PBEsol run on Ni3CuS8 (R-3), neutral S vacancy (next to 1 Cu, 2 Ni and 1 S), 24-atom cell, from the pure elements finished: formation energy = 1.15 eV
HSE06 run on Zn5Cd3S5Se3 (No. 6), substitutional phosphorus impurity at the selenium site (PSe) (next to 3 Cd and 1 Zn), 1 out of 6 (remark: doubtful) finished: computed widest gap near the Fermi level = 1.638 eV, net spin moment of the cell = 0.000 μB, largest spin moment on one atom = 0.000 μB
PBEsol run on ZnAgMg2Ba(100) (No. 107), 6.8 Å thick layer finished: surface energy = 0.72 J/m2
r2SCAN+rVV10 run on TaNb2Mo3 (Cmmm), (010) surface, 4.6 Å film finished: surface energy = 2.97 J/m2
HSE06@PBE run on AlInPSb(11-20) (No. 156), 6.4 Å thick layer finished: electron affinity = 4.11 eV
SevenNet-0 (machine-learned potential) run on FeMo3Ta2 (No. 166) finished: shear modulus (Hill average) = 34.25 GPa, Young's modulus (Hill average) = 97.17 GPa, elastic constant C11 = 256.2 GPa, elastic constant C12 = 187.6 GPa, elastic constant C13 = 168.1 GPa, elastic constant C33 = 233.9 GPa
r²SCAN run on Sn8Cu7Au (No. 164), neutral vacant tin site (VSn) (site 3 of 4), 48-atom supercell finished: mean outward shift of the defect site's first shell of neighbours = 0.026 Å, largest shift of a host atom = 0.081 Å
r²SCAN run on MnCs3Cl5 (No. 140), neutral vacant cesium site (VCs) (10-fold site), 36-atom supercell finished: mean outward shift of the defect site's first shell of neighbours = 0.255 Å, largest shift of a host atom = 0.274 Å
r²SCAN run on SnCo2Zr2(100) (No. 127), 7.1 Å thick layer finished: surface energy = 1.88 J/m2
HSE06 run on ordered Ga0.5Al0.5Cl2 (No. 14) finished: computed band gap = 5.21 eV
HSE06 run on ordered BaIn2.5Al1.5 (No. 21), substitutional tin impurity at the aluminum site (SnAl) (5-fold site), 1 out of 9 finished: substitution energy = -0.06 eV
HSE12 run on AgZrHf (No. 129), substitutional gold impurity at the silver site (AuAg), 1 out of 8 finished: density of states within about 0.4 eV of the Fermi level = 0.664 states/eV per atom
PET-OMAD-S (machine-learned potential) run on Pt5S4Se5Te (No. 156), neutral sulfur-on-selenium antisite (SSe) (site 4 of 5), 45-atom supercell, elemental reference states (remark: doubtful: it includes the strain energy of another functional's geometry) finished: formation energy = 0.00 eV
HSE06 run on Sc4P2SbAsO16 (Immm) finished: energy of mixing from Sc2PSbO8 and Sc2PAsO8 in the Cmmm structure = 3.894 meV/atom
HSE06 run on NbTi3(010) (No. 38), 9.5 Å thick layer finished: density of states within about 0.2 eV of the Fermi level = 0.681 states/eV per atom
HSE06 run on ZnCu2O3 (No. 59) finished: computed band gap = 0.00 eV
HSEsol run on Ga6Cu8Ni(0001) (No. 148), 9.9 Å thick layer finished: density of states within about 0.2 eV of the Fermi level = 0.256 states/eV per atom
SevenNet-0+D3(BJ) (machine-learned potential) run on Sn4ZrS2Se8 (No. 8) finished: lowest optical phonon at the zone centre (negative if imaginary) = 32.13 cm⁻¹
PET-OMAD-S (machine-learned potential) run on Sc3InAl4N8 (Cm), Ge substituting for Al (site 4 of 4), 1 in 8 finished: substitution energy = 3.38 eV
PBEsol run on GaNiGd (No. 189) finished: formation energy = -0.64 eV/atom
SG4 run on AlIn5N3P3 (No. 156), neutral indium-on-phosphorus antisite (InP) (site 3 of 3), 36-atom supercell finished: density of states within about 0.4 eV of the Fermi level = 0.159 states/eV per atom
PBEsol run on Cu3Au (No. 194), neutral copper-on-gold antisite (CuAu), 24-atom supercell (remark: doubtful) finished: density of states within about 0.4 eV of the Fermi level = 0.333 states/eV per atom
PBEsol run on Sc4Pb3O9 (No. 166) finished: formation energy = -2.61 eV/atom
PET-OMAD-S (machine-learned potential) run on Pt2AgS4 (I41/amd), Cl substituting for S, 1 in 16 finished: substitution energy = 0.70 eV